First-principles data

According to sX-LDA, the (100) surface of BaSbO2Cl (space group Cmcm) (11.6 Å film) has an electron affinity (EA) of 3.30 eV.

According to hybrid DFT (HSE06), the (010) surface of InGa3N3As (space group Cm) (8.7 Å film) has an electron affinity (EA) of 4.26 eV.

According to DFT (PBEsol), a (010) slab of monoclinic Tl2ZrSe3 (space group P2_1/m, #11) (8.0 Å slab) has an electron affinity (EA) of 3.73 eV.

According to DFT (r2SCAN), a (110) slab of tetragonal ordered PbS0.5Se0.5 (space group I4_1/amd, #141) (10.6 Å slab) has an electron affinity (EA) of 4.23 eV.

According to DFT (PBEsol), the (100) surface of LuScO3 (space group Pnma) (5.6 Å film) has an electron affinity (EA) of 2.77 eV.

According to sX-LDA, a (110) slab of tetragonal In2GeS (space group I-42d, #122) (6.3 Å slab) has an electron affinity (EA) of 4.31 eV.

At the DFT (PBEsol) level, a (110) slab of tetragonal ordered Sr0.8Ca0.2Te (space group I4/mmm, #139) (9.8 Å slab) shows an electron affinity (EA) of 2.77 eV.

At the optB86b-vdW level, a (100) slab of orthorhombic indium tungstate (13.5 Å slab) shows an electron affinity (EA) of 4.37 eV.

According to TM, a (100) slab of orthorhombic BaSrCdAs2 (space group Cmc2_1, #36) (6.7 Å slab) has an electron affinity (EA) of 3.17 eV.

At the r2SCAN+D3(BJ) level, an isolated sheet of InSiTe3 shows an electron affinity (EA) of 4.39 eV.

At the hybrid DFT (HSE06) level, a (010) slab of orthorhombic ZnSiO3 (zinc metasilicate) (space group Pnc2, #30) (10.8 Å slab) shows an electron affinity (EA) of 3.16 eV.

According to DFT (LDA), the (001) surface of NaSnF2Cl (space group P21/m) (7.7 Å film) has an electron affinity (EA) of 2.66 eV.

According to DFT (PBEsol), a (010) slab of orthorhombic ordered In0.5Ga0.5P (space group Pmc2_1, #26) (13.9 Å slab) has an electron affinity (EA) of 4.04 eV.

At the r2SCAN+SOC level, a (11-20) slab of rhombohedral CsClF6 (space group R-3, #148) (7.9 Å slab) shows an electron affinity (EA) of 4.58 eV.

According to DFT (r2SCAN), a (11-20) slab of trigonal KPtO6I (space group P312, #149) (5.2 Å slab) has an electron affinity (EA) of 4.84 eV.

At the HISS level, the (010) surface of Cs2PdSb2 (space group Cmcm) (7.5 Å film) shows an electron affinity (EA) of 1.20 eV.